Simulation summary

Formula; Space group; System; Theory; ΔE_f [eV]
Pt7Ag5; C2/m, no. 12; neutral Ag vacancy defect (Vac_Ag) (site 3 of 3), Ag-rich case, periodic cell with 36 atoms; PET-MAD-S 1.6 (machine-learned potential); 0.9
CaMgIn; P31m; neutral Ca-on-Mg antisite, 27-atom cell, from the pure elements; DFT (r2SCAN); 0.1